First-principles data

| compound | space group | case | theory | remark | result |
|---|---|---|---|---|---|
| hexagonal CsPbCO$_{3}$F | P$\bar{6}$m2 | - | r²SCAN | - | wavenumber of the lowest-lying optical phonon at the Brillouin zone centre (negative if imaginary) -70.35 cm⁻¹ |
| cubic LiTiRhSn | F$\bar{4}$3m | - | GGA-PBEsol | doubtful | hole effective mass m$_{h}$* harmonically averaged over directions 1.088 m0 |
| monoclinic In$_{2}$Ge$_{2}$O$_{7}$ | - | +2.4% shear deformation between [100] and [010] | MACE-MPA-0 (machine-learned potential) | - | total energy per atom referenced to zero strain 1.115 meV per atom; τ 1.101 GPa |
| Zr3PdZn2 | P4/mmm | - | MACE-MPA-0 (machine-learned potential) | - | bulk modulus B$_{0}$ 104 GPa |
| GaAl3N2P2 | P3m1 | - | r²SCAN | - | wavenumber of the lowest-lying optical phonon at the Brillouin zone centre (negative if imaginary) 84.97 cm⁻¹ |
| orthorhombic InGaPBi | P222$_{1}$ | - | SCAN | - | calculated VBM–CBM gap 0.00 eV |
| tetragonal ordered Mg$_{0.5}$Zn$_{0.5}$BeSe$_{2}$ | I$\bar{4}$ | - | SG4 | - | volume 20.1 A^3/atom |
| orthorhombic Al$_{3}$PAsSb | C222 | ε_[010] = -1%, uniaxial | GGA-PBEsol | - | total energy per atom referenced to zero strain 0.494 meV per atom; stress along the uniaxial loading direction (positive for tension) -0.631 GPa |
| tetragonal RhPt$_{2}$Sn | P4/mmm | ε_[110] = -2.4%, uniaxial | r²SCAN | without LO-TO splitting | highest Γ-point phonon frequency 208 cm⁻¹ |
| rhombohedral CdGa$_{4}$Bi$_{4}$Te | R3m | - | r²SCAN | - | volume 32.7 A^3/atom |
| Cu3Au-type VIr$_{3}$ | - | - | MS-B86bl | - | D(E) averaged from about 0.2 eV below to about 0.2 eV above E$_{F}$ 0.491 states/eV per atom; average electron speed at the Fermi level 5.190 10⁵ m/s |
| rhombohedral ordered CdS$_{0.75}$Te$_{0.25}$ | R3m | - | Stillinger-Weber (force field) | - | volume 26.9 A^3/atom |